First-principles data

Task: estimate the r2SCAN+rVV10 result for HBr adsorbed at the bare (001) face of monoclinic HfO$_{2}$ (coverage 0.95 per nm², reacted: split into Br (on Hf) and H (on O), 1 Br-H bond opened) (remark: the surface is metastable, as it has a lower form).
Answer: shortest Br_ads–Hf_surf bond distance 2.57 Å, shortest H_ads–O_surf bond distance 0.96 Å and shortest H-bond distance r(H···Br), surface O-H donor 2.49 Å

Task: estimate the rev-vdW-DF2 result for the SiBr$_{2}$I$_{2}$ adsorbate on the Si termination of HfSi(210) (axis convention b < c < a) (remark: an adsorbate has partly split; some starts fell apart, so it may be short-lived).
Answer: smallest bond length between Br of the adsorbate and Hf of the surface 2.86 Å, shortest Si(adsorbate)–Si(surface) bond length 2.43 Å, smallest bond length between I of the adsorbate and Hf of the surface 2.88 Å, longest intra-adsorbate Br-Si bond length 2.85 Å and longest intra-adsorbate Si-I bond length 3.10 Å